Relaxed structures from a DFT study of the reaction O-H* + ZrCl4 → O-ZrCl3* + HCl (first ligand exchange) on hydroxylated bixbyite In2O3(111), with 3.4 bridging OH per nm²

They can include metastable forms, forms that only their symmetry keeps from distorting, and reference structures, such as a clean host or a free molecule. Many lattices were held, and may come from another functional. Learned potentials proposed many of the starting structures, and made any amorphous part.

A slab (3 Cl, 11 H, 48 In, 78 O and 1 Zr atoms), relaxed in r2SCAN+rVV10 with the first 49 atoms held:
141
Lattice="14.3236 0 0 -7.1618 12.4046 0 0 0 27.5" pbc="T T F"
H 4.276 0.312 6.001
H 11.913 3.546 6
H 5.291 8.563 6
H 0.086 6.326 6.257
H -1.729 9.163 6.256
H 1.632 9.319 6.257
O 4.125 0.157 6.938
O 12.12 3.493 6.937
O 5.232 8.755 6.94
O -0.043 6.332 7.211
O 1.694 9.202 7.21
O -1.659 9.272 7.21
O 3.449 5.996 7.622
O -3.696 6.416 7.621
O 0.241 12.394 7.621
O 8.838 3.029 7.812
O 5.363 3.233 7.812
O 7.277 6.14 7.812
O 10.528 0.13 7.859
O 2.008 3.218 7.858
O 8.942 9.052 7.859
In -1.904 5.331 8.169
In 3.492 8.091 8.17
In -1.595 11.385 8.169
In 3.666 1.933 8.328
In 7.031 1.986 8.265
In 10.812 2.209 8.328
In 9.084 5.096 8.264
In 5.364 5.319 8.264
In 7 8.26 8.328
In -0.003 8.269 8.389
In 1.7 5.216 8.525
In -3.497 8.32 8.525
In 1.79 11.269 8.525
In 0.347 2.245 8.673
In -5.394 10.978 8.673
In 5.04 11.583 8.672
O 1.87 0.644 8.817
O 12.826 1.298 8.816
O 6.782 10.46 8.818
O -0.257 4.351 9.133
O 3.517 10.007 9.134
O -3.268 10.448 9.133
O 5.279 0.783 9.196
O 11.002 4.181 9.196
O 5.198 7.437 9.195
O -1.653 7.294 9.305
O 1.667 7.327 9.305
O -0.021 10.185 9.306
O 7.331 2.226 10.342
O 5.445 4.93 10.327
O 8.726 5.18 10.348
O 3.466 2.347 10.531
O 7.463 8.195 10.52
O 10.542 1.834 10.578
O 1.939 4.894 10.687
O -3.903 8.268 10.697
O 1.959 11.656 10.723
O -5.552 11.141 10.841
O 0.281 2.021 10.859
O 5.274 11.654 10.86
In 2.046 0.869 11.19
In 5.39 1.304 11.199
In 12.541 1.337 11.19
In 10.498 4.028 11.219
In 5.567 7.057 11.21
In 6.902 10.17 11.17
In 0.008 4.157 11.309
In -3.583 10.334 11.322
In 3.579 10.312 11.313
In 7.15 4.116 11.365
In 3.804 4.225 11.476
In 1.793 6.952 11.475
In 8.908 6.973 11.485
In -2.059 7.388 11.467
In 0.272 10.472 11.472
In 8.763 1.179 11.562
O -0.281 6.267 11.787
O 1.888 9.038 11.822
O -1.609 9.542 11.779
O 5.206 9.025 11.932
O -1.922 3.376 11.965
O -3.264 12.392 11.979
O 6.88 0.086 12.126
O 3.762 6.407 12.128
O 10.847 5.898 12.153
O 5.593 3.039 12.403
O 8.873 3.252 12.414
O 6.997 6.012 12.391
O 1.591 0.96 13.321
O 7.226 10.454 13.284
O 12.579 0.962 13.412
O 3.633 10.678 13.44
O 0.303 3.984 13.476
O 3.293 4.067 13.479
O 9.043 7.469 13.483
O -3.899 10.19 13.491
O 9.067 0.801 13.756
O 1.494 7.043 13.845
O -1.868 7.625 13.791
O 0.33 10.276 13.803
In -0.315 6.081 13.99
In -1.801 9.677 13.978
In -1.594 3.116 14.107
In 2.12 9.154 14.073
In 5.407 9.375 14.112
In -3.76 12.325 14.15
In 7.114 0.036 14.263
In 3.483 6.061 14.348
In 7.132 12.341 14.269
In 10.661 6.335 14.358
In 10.891 0.095 14.469
In 1.859 2.922 14.507
In 8.764 3.016 14.492
In 5.136 3.183 14.474
In 7.252 6.294 14.481
In 8.764 9.278 14.505
O 3.842 8.109 14.714
O -1.955 5.092 14.814
O -1.875 11.594 14.831
O 6.928 2.099 14.938
O 8.91 5.063 14.934
O 5.449 5.226 14.911
O 10.811 2.647 14.973
O 3.622 1.822 15.068
O 6.947 8.277 15.08
O -0.022 1.961 15.383
O 5.611 11.142 15.447
O -5.5 11.396 15.425
O 2.147 4.794 15.697
O -4.054 8.122 15.704
H 10.934 2.208 15.855
H -0.123 1.828 16.342
Cl 2.344 10.637 16.274
H -5.568 11.552 16.38
O 11.16 0.728 16.554
H 2.231 4.821 16.655
H -4.119 8.026 16.66
Zr 4.901 11.628 17.232
Cl 14.165 0.205 18.035
Cl 4.293 10.344 19.169

A slab (3 Cl, 11 H, 48 In, 78 O and 1 Zr atoms), relaxed in r2SCAN+rVV10 with the first 49 atoms held:
141
Lattice="14.3236 0 0 -7.1618 12.4046 0 0 0 27.5" pbc="T T F"
H 4.276 0.312 6.001
H 11.913 3.546 6
H 5.291 8.563 6
H 0.086 6.326 6.257
H -1.729 9.163 6.256
H 1.632 9.319 6.257
O 4.125 0.157 6.938
O 12.12 3.493 6.937
O 5.232 8.755 6.94
O -0.043 6.332 7.211
O 1.694 9.202 7.21
O -1.659 9.272 7.21
O 3.449 5.996 7.622
O -3.696 6.416 7.621
O 0.241 12.394 7.621
O 8.838 3.029 7.812
O 5.363 3.233 7.812
O 7.277 6.14 7.812
O 10.528 0.13 7.859
O 2.008 3.218 7.858
O 8.942 9.052 7.859
In -1.904 5.331 8.169
In 3.492 8.091 8.17
In -1.595 11.385 8.169
In 3.666 1.933 8.328
In 7.031 1.986 8.265
In 10.812 2.209 8.328
In 9.084 5.096 8.264
In 5.364 5.319 8.264
In 7 8.26 8.328
In -0.003 8.269 8.389
In 1.7 5.216 8.525
In -3.497 8.32 8.525
In 1.79 11.269 8.525
In 0.347 2.245 8.673
In -5.394 10.978 8.673
In 5.04 11.583 8.672
O 1.87 0.644 8.817
O 12.826 1.298 8.816
O 6.782 10.46 8.818
O -0.257 4.351 9.133
O 3.517 10.007 9.134
O -3.268 10.448 9.133
O 5.279 0.783 9.196
O 11.002 4.181 9.196
O 5.198 7.437 9.195
O -1.653 7.294 9.305
O 1.667 7.327 9.305
O -0.021 10.185 9.306
O 5.471 4.93 10.325
O 8.72 5.177 10.345
O 7.341 2.195 10.361
O 3.478 2.356 10.512
O 7.464 8.203 10.526
O 10.539 1.822 10.564
O 1.933 4.889 10.686
O -3.88 8.278 10.708
O 1.948 11.659 10.716
O 0.289 2.022 10.845
O -5.557 11.136 10.841
O 5.248 11.646 10.851
In 2.057 0.876 11.143
In 5.416 1.289 11.204
In 12.542 1.343 11.172
In 10.502 4.029 11.216
In 5.579 7.062 11.212
In 6.889 10.181 11.163
In 0.001 4.145 11.322
In -3.573 10.327 11.329
In 3.554 10.332 11.346
In 7.168 4.1 11.396
In 0.225 10.529 11.404
In 3.813 4.234 11.45
In 1.774 6.946 11.47
In 8.912 6.969 11.479
In -2.048 7.385 11.486
In 8.783 1.179 11.606
O -0.294 6.252 11.791
O 5.186 9.044 11.933
O 1.778 9.093 11.901
O -1.561 9.55 11.895
O -3.269 12.383 11.913
O -1.927 3.383 11.957
O 10.839 5.911 12.143
O 3.761 6.438 12.095
O 6.892 0.048 12.212
O 5.577 3.031 12.382
O 8.913 3.257 12.431
O 6.998 6.005 12.396
O 12.665 0.938 13.313
O 1.645 1.009 13.287
O 7.209 10.487 13.288
O 0.277 3.946 13.494
O 3.313 4.099 13.459
O 9.018 7.471 13.473
O -3.937 10.185 13.473
O 3.597 10.663 13.515
O 9.053 0.752 13.73
O 1.529 6.943 13.752
O -1.863 7.59 13.805
In -0.313 6.034 14.009
In -1.661 3.061 14.126
In 2.18 8.99 14.067
In 5.412 9.433 14.112
In -1.921 9.621 14.111
In -3.745 12.369 14.079
In 0.037 0.004 14.208
In 3.514 6.061 14.347
In 7.051 0.342 14.417
In 10.663 6.332 14.357
In 10.932 0.163 14.491
In 1.89 2.955 14.498
In 9.012 3.001 14.54
In 5.163 3.272 14.46
In 7.297 6.305 14.483
In 8.743 9.286 14.49
O 0.416 10.041 14.547
O -1.872 11.633 14.597
O 3.916 8.095 14.71
O -1.979 5.049 14.81
O 7.018 2.392 14.875
O 8.984 5.069 14.929
O 5.467 5.301 14.912
O 3.672 1.857 15.033
O 10.931 2.252 15.053
O 6.934 8.318 15.072
O 0.044 1.952 15.415
O -5.457 11.43 15.402
O 5.603 11.449 15.36
O 2.203 4.795 15.683
O -4.181 8.056 15.676
H 5.555 11.31 16.314
H -0.09 1.952 16.371
H -5.372 11.567 16.353
H -3.781 8.235 16.533
Zr 0.481 10.398 16.502
O 0.233 12.225 16.451
H 2.078 4.985 16.618
Cl 2.981 11.133 16.649
Cl 1.497 8.085 16.937
Cl -1.775 9.495 17.024
